When a N vacancy (V_N) in zinc-blende boron nitride (charge 0, spin 1/2, about D2d symmetry, nucleus: B with 3 N at 1.53 to 1.60 Å, with the most spin, mean of 4 alike) is calculated with PBEsol on HSE06 geometries (remark: the sign means little, as η is near 1), the quadrupole coupling eQVzz/h of ¹¹B is 0.70 MHz.